Computed values

* alpha-quartz silica [P3_221], phosphorus replacing silicon neighboring sulfur replacing oxygen, charge 0, spin 1/2, about C1 symmetry, nucleus: O with 1 P at 1.59 Å and 1 Si at 1.63 Å, 1.59 Å from the atom with the most spin: r²SCAN on HSE06 geometries (remark: this charge is never the stable one; in a test radical the isotropic part was over 25% off the all-electron value) ¹⁷O isotropic hyperfine coupling constant -23.6 MHz, ¹⁷O anisotropic hfi parameter (A∥ − a)/2 -2.25 MHz
* hafnon (hafnium silicate), iron replacing hafnium, charge +1, spin 7/2, about C1 symmetry, nucleus: O with 1 Si at 1.63 Å, 1 Fe at 2.03 Å and 1 Hf at 2.13 Å, 2.03 Å from the atom with the most spin: DFT-HSE06 ¹⁷O isotropic hyperfine coupling constant -8.13 MHz, ¹⁷O anisotropic hfi parameter (A∥ − a)/2 -2.79 MHz, electric quadrupole interaction constant eQV_zz/h of O-17 3.10 MHz, η_Q 0.66, integrated spin magnetization in the atom's Voronoi volume 0.125 electrons, PAW-sphere s spin population of the atom 0.007 electrons
* orthorhombic hafnium oxide [Pca2_1], magnesium replacing hafnium, charge -1, spin 1/2, about C1 symmetry, nucleus: O with 2 Hf at 1.99 to 2.07 Å and 1 Mg at 2.15 Å, 2.67 Å from the atom with the most spin: DFT-HSE06 (remark: this charge is never the stable one; the electron may be partly the host's own) ¹⁷O isotropic hyperfine coupling constant -6.21 MHz, ¹⁷O anisotropic hfi parameter (A∥ − a)/2 -6.40 MHz, electric quadrupole interaction constant eQV_zz/h of O-17 -1.04 MHz, η_Q 0.46, integrated spin magnetization in the atom's Voronoi volume 0.035 electrons, PAW-sphere s spin population of the atom 0.001 electrons
* rutile germanium dioxide [P4_2/mnm], oxygen vacancy neighboring the oxygen vacancy, charge +1, spin 1/2, about C2h symmetry, nucleus: O with 3 Ge at 1.86 to 1.87 Å, 1.86 Å from the atom with the most spin, mean of 2 alike: r²SCAN on HSE06 geometries (remark: in a test radical the isotropic part was over 25% off the all-electron value) ¹⁷O isotropic hyperfine coupling constant -45.6 MHz, ¹⁷O anisotropic hfi parameter (A∥ − a)/2 -7.07 MHz
* monoclinic zirconia, chlorine replacing oxygen neighboring nitrogen replacing oxygen, charge +3, spin 1/2, on the O site with 3 Zr at a mean 2.09 Å and the O site with 3 Zr at a mean 2.09 Å, about C1 symmetry, nucleus: O with 1 N at 1.37 Å and 3 Zr at 2.26 to 2.29 Å, 1.37 Å from the atom with the most spin: DFT-HSE06 ¹⁷O isotropic hyperfine coupling constant -13.7 MHz, ¹⁷O anisotropic hfi parameter (A∥ − a)/2 -24.1 MHz, electric quadrupole interaction constant eQV_zz/h of O-17 -11.1 MHz, η_Q 0.51, integrated spin magnetization in the atom's Voronoi volume 0.132 electrons, PAW-sphere s spin population of the atom 0.002 electrons
* corundum (alumina), sodium replacing aluminum, charge +1, spin 3/2, about C3 symmetry, nucleus: O with 3 Al at 1.86 to 1.96 Å and 1 Na at 2.12 Å, with the most spin, mean of 3 alike: PBEsol on HSE06 geometries (remark: the ground state is unsure) ¹⁷O isotropic hyperfine coupling constant -9.08 MHz, ¹⁷O anisotropic hfi parameter (A∥ − a)/2 -25.4 MHz, electric quadrupole interaction constant eQV_zz/h of O-17 -6.94 MHz, integrated spin magnetization in the atom's Voronoi volume 0.478 electrons
* zircon-type ZrSiO4, yttrium replacing zirconium, charge +1, spin 1, about C1 symmetry, nucleus: O with 1 Si at 1.66 Å and 2 Zr at 2.22 to 2.28 Å, 2.45 Å from the atom with the most spin: PBEsol on HSE06 geometries ¹⁷O isotropic hyperfine coupling constant -9.41 MHz, ¹⁷O anisotropic hfi parameter (A∥ − a)/2 -16.7 MHz, electric quadrupole interaction constant eQV_zz/h of O-17 2.55 MHz, integrated spin magnetization in the atom's Voronoi volume 0.215 electrons
* HfZrO4 [Pc], Al on Zr's site next to Y on Zr's site, polar orthorhombic phase, Hf and Zr in alternate (001) planes, charge -1, spin 1/2, about C1 symmetry, nucleus: O with 1 Al at 1.91 Å, 1 Hf at 2.30 Å and 1 Y at 2.58 Å, with the most spin: PBEsol on HSE06 geometries (remark: this charge is never the stable one) ¹⁷O isotropic hyperfine coupling constant -29.8 MHz, ¹⁷O anisotropic hfi parameter (A∥ − a)/2 -88.2 MHz, electric quadrupole interaction constant eQV_zz/h of O-17 -8.72 MHz, integrated spin magnetization in the atom's Voronoi volume 0.587 electrons
* beta-Ga2O3 [C2/m], Be on Ga's site next to F on O's site, charge +1, spin 1/2, on the Ga site with 4 O at a mean 1.84 Å and the O site with 3 Ga at a mean 1.91 Å, about C1 symmetry, nucleus: O with 3 Ga at 1.87 to 1.99 Å, 2.43 Å from the atom with the most spin: DFT-HSE06 ¹⁷O isotropic hyperfine coupling constant -46.2 MHz, ¹⁷O anisotropic hfi parameter (A∥ − a)/2 -35.0 MHz, electric quadrupole interaction constant eQV_zz/h of O-17 1.75 MHz, η_Q 0.04, integrated spin magnetization in the atom's Voronoi volume 0.205 electrons, PAW-sphere s spin population of the atom 0.007 electrons
* cubic yttrium oxide [Ia-3], interstitial oxygen neighboring interstitial oxygen, charge -1, spin 1/2, about C1 symmetry, nucleus: O with 1 O at 2.22 Å and 4 Y at 2.26 to 2.36 Å, 2.22 Å from the atom with the most spin: r²SCAN on HSE06 geometries (remark: this charge is never the stable one; in a test radical the isotropic part was over 25% off the all-electron value) ¹⁷O isotropic hyperfine coupling constant -84.2 MHz, ¹⁷O anisotropic hfi parameter (A∥ − a)/2 -59.4 MHz
* MgO [Fm-3m], Au on Mg's site, charge +1, spin 1, about Oh symmetry, nucleus: O with 5 Mg at 2.09 to 2.14 Å and 1 Au at 2.17 Å, 2.17 Å from the atom with the most spin, mean of 6 alike: PBEsol on HSE06 geometries ¹⁷O isotropic hyperfine coupling constant -29.9 MHz, ¹⁷O anisotropic hfi parameter (A∥ − a)/2 -14.2 MHz, electric quadrupole interaction constant eQV_zz/h of O-17 -4.81 MHz, integrated spin magnetization in the atom's Voronoi volume 0.170 electrons